Task: estimate the DD-RSH-CAM result for Sb incorporated on the Zn sublattice in zinc telluride.
Answer: minimum Sb–Zn interatomic distance in charge state -1 2.64 Å, displacement of Sb from the lattice site in charge state -1 1.06 Å, minimum Sb–Zn interatomic distance in charge state -2 2.63 Å, displacement of Sb from the lattice site in charge state -2 1.52 Å, minimum Sb–Zn interatomic distance in charge state -3 2.59 Å and displacement of Sb from the lattice site in charge state -3 1.73 Å